DFT results

Q: What does HSE06 on r²SCAN geometries give for GaN (space group P63mc) doped with 2.7×10²¹ cm⁻³ Mg (6.25% of the Ga sublattice) (regularly spaced neutral dopants, constrained to the pristine r2SCAN cell, no SO coupling) (remark: not checked against measurements; unreliable, as the coarse k-mesh may polarize the carriers falsely)?
A: The valence band edge spin splitting (minority minus majority) is 0.442 eV and the spin splitting at the bottom of the conduction band (E_minority − E_majority) is 0.027 eV.